{"formula": "C6H6/Ru(10-11)", "case": "1.59 nm² cell", "xc": "rev-vdW-DF2", "remark": "a forced packing, past saturation", "eΦ at an adsorbate coverage of 3.2 per nm² [eV]": 3.59, "layer-averaged Bader charge of the adsorbates at a surface density of 3.2 nm⁻² [e]": -0.54}
{"formula": "decomposition of adsorbed Ta(NH2)Br3 to adsorbed Ta(NH2)Br2 and adsorbed Br on the nitrogen-terminated (10-11) face of ε-TaN", "xc": "RPBE//rev-vdW-DF2", "remark": "this method puts whole depositions too far uphill", "ΔrE for separately adsorbed species [eV]": -0.84}
{"formula": "monoclinic zirconia", "case": "C_O–Va_O pair, charge -2, on the O site with 4 Zr at 2.15 to 2.27 Å, atom: Zr with 5 O at 2.09 to 2.26 Å and 1 C at 2.14 Å, 2.1 Å from the defect", "xc": "r2SCAN ΔSCF", "remark": "such values missed their lab check, which had only other elements", "Zr 3d core-electron binding energy shift (ΔCEBE) relative to the pristine lattice [eV]": -2.12, "initial-state term of ΔEB(Zr 3d) (defective minus perfect crystal) [eV]": -1.38, "screening contribution to the Zr 3d binding-energy shift with respect to the pristine crystal [eV]": -0.74}
{"formula": "near-interface N-Ga3 dangling bond for Al2O3 on GaN(0001)", "case": "1.2 Å into the GaN from interface 2, the N face, (000-1), of GaN against Al2O3", "xc": "HISS", "remark": "one site in one model; the same calculation in HSE06 failed its lab check on Si and SiC", "energy of the 0/-1 transition level relative to the valence-band edge of GaN [eV]": 1.72}
{"formula": "amorphous SiO2 film surface with an areal OH density of 4.1/nm²", "case": "(benzene)(1,3-cyclohexadiene)ruthenium adsorbed on a full inhibitor layer of bis(dimethylamino)dimethylsilane (bound by SiMe2(NMe2)2 + H* → SiC4H12N* + C2H7N; 2.1 per nm²), 1.45 nm² cell, gas at 10 Pa", "xc": "transition-state theory on ωB97M-V//r2SCAN+rVV10", "remark": "not checked against measurements; one patch of a glass that a learned potential made; the slab has a lower form; with estimated vibrations", "log10 θeq of the intact molecule at 250 °C, neglecting reactions": -5.8}
{"formula": "Al2Y", "sg": "Fd-3m", "case": "anti-site disordering, long-range order parameter 0.01, where 1 is ordered and 0 random", "xc": "DFT (PBEsol)", "remark": "the lattice partly rebuilt itself on relaxing; a cell changed shape, which a film might not allow", "typical nearest-neighbor distance d(Y–Y) [Å]": 3.39, "typical dNN(Y→Al) [Å]": 2.96, "typical nearest-neighbor distance d(Al–Al) [Å]": 2.65}
{"formula": "amorphous oxide with a metal composition of In:Ga:Zn = 3:1:2", "case": "In atom (with a share of the trapped electrons; neighbours O at 2.13, 2.17 and 2.30 Å; nearest metal Ga at 2.59 Å; 5.25 Å from the defect) at an O vacancy holding one H (charge -1; as H on metal; the missing O was bonded to 2 In and 1 Ga; nearest metals In at 2.0 Å, In at 2.3 Å, Ga at 2.4 Å, Ga at 3.0 Å and Zn at 3.5 Å)", "xc": "r2SCAN ΔSCF", "remark": "not checked against measurements; a learned potential made the glass; metals trap two of the electrons, and in HSE06 such forms are almost never as stable as charge +1; without the cell's charged background, about 0.2 eV higher per unit of positive charge", "In 3d XPS binding energy shift vs. the mean over In atoms in the defect-free film [eV]": -0.08}
{"formula": "ordered InAs0.25P0.75", "sg": "P-43m", "case": "O_P center, an ordered alloy, with the pure elements as reservoirs", "xc": "rev-vdW-DF2 with HSE06 band edges", "remark": "not checked against measurements", "defect formation energy E^f for a mid-gap Fermi level [eV]": -1.33, "energetically most favorable charge state, Fermi level halfway between VBM and CBM [e]": 1}
{"formula": "carbon-depositing step CNH* → NH* + C* on silicon-terminated Mo5Si3(110)", "xc": "harmonic transition-state theory on rev-vdW-DF2", "remark": "this method missed its lab check on barriers", "log₁₀ of the forward rate constant kf (s⁻¹) at 200 °C": -1.4, "log₁₀ of the forward rate constant kf (s⁻¹) at 300 °C": 1.0, "log₁₀ of the forward rate constant kf (s⁻¹) at 400 °C": 2.7, "common logarithm of the rate constant of the back reaction in s⁻¹ per site, at 300 °C and unit coverages": -3.3}
{"formula": "baddeleyite-type hafnium oxide", "case": "Al_Hf center, net spin 1 μB at charge 0 and 0 μB at charge -1", "xc": "DD-r2SCAN", "remark": "the same atoms are lower as another defect; such values missed their lab check", "vertical emission energy for radiative capture of an electron by the defect in charge state 0 [eV]": 3.70}
{"formula": "bare NiSi(010), in the setting Pnma, whose b is the shortest axis", "case": "C atom (bonded to 3 H and In; one of 2 alike) of intact adsorbed InMe3, coverage 0.89 per nm²", "xc": "RPBE ΔSCF on r2SCAN+rVV10 geometries", "remark": "its lab check passed, but had no case like this; the thin slab distorts; the surface is metastable, as it has a lower form; partly dissociated, with a bond stretched by over 18%; at best metastable, as a reacted form is lower", "C 1s core-level binding energy (CLBE, Fermi-level reference, aligned to one measured peak) [eV]": 283.36}
{"formula": "W (110), bare", "case": "reaction MoCp2H2 → MoH(C5H5)2* + H* (MoCp2H2 = bis(cyclopentadienyl)dihydridomolybdenum) at a full inhibitor layer of aniline (bound by aniline → C6H6N* + ½ H2; 2.0 per nm²), less one molecule per cell,, 1.48 nm² cell", "xc": "optB88-vdW//r2SCAN+rVV10", "remark": "not checked against measurements", "reaction energy from the separated reactants to the adsorbed products [eV]": -3.95}